r2SCAN+rVV10 gives the (110) surface of tetragonal (P42/nmc) ZrO2 (indexed on the primitive cell, bare, lowest termination found) (remark: not checked against measurements) a surface energy of 1.98 J/m².
r2SCAN+rVV10 gives the (110) surface of tetragonal (P42/nmc) HfO2 (indexed on the primitive cell, with water at a chemical potential of -1.0 eV from a free molecule's energy at 0 K, lowest termination found) (remark: this method missed its lab check) a surface energy of 0.98 J/m².